Calculated properties

Within r²SCAN+rVV10, MoCl5 adsorbed on a full inhibitor layer of 2,2,6,6-tetramethyl-3,5-heptanedione (enol) (bound by Hthd → C11H19O2* + ½ H2; 1.3 per nm²), less one molecule per cell, on bare Mo(110) (1.54 nm² cell) is found to have a shortest Mo–Mo distance between the molecule and the surface of 2.66 Å, a Δz of the precursor's Mo from the undisturbed layer's top heavy atom, positive above it of -2.2 Å and an adsorbate net charge from Bader analysis of -1.97 e.